{"compound": "Ga12TeSe5S4", "space_group": "P2/m", "method": "DFT-r2SCAN", "remark": "doubtful: it includes the strain energy of another functional's geometry", "energy of mixing ΔE_mix (reference states: Ga6Se3S2 and Ga6Te3S2, both in space group R-3m) [meV atom⁻¹]": 3.115}
{"compound": "Ga12Te5SeS4", "space_group": "P2/m", "method": "DFT-r2SCAN", "remark": "doubtful: it includes the strain energy of another functional's geometry", "energy of mixing ΔE_mix (reference states: Ga6Se3S2 and Ga6Te3S2, both in space group R-3m) [meV atom⁻¹]": 7.274}